Simulation summary

compound  space group  method  remark  result  lab value
SnS4  P-1  the RPA on formation and cohesion (on PBEsol's orbitals)  from white Sn  formation energy by the RPA -0.28 eV per atom  -
Tl2Ag2GeTe4  Fmm2  r²SCAN+rVV10  -  density 7.53 g/cm³; energy above competing phases -2 meV/atom; cohesive energy 2.99 eV/atom  -
Sn2VWO6  P1  r²SCAN+rVV10  -  formation energy -2.01 eV per atom  -
CuGaSnSe4  I-4  DFT-HSE06  -  calculated band gap 1.41 eV  CuGaSnSe4 (tetragonal): band gap 1.42 eV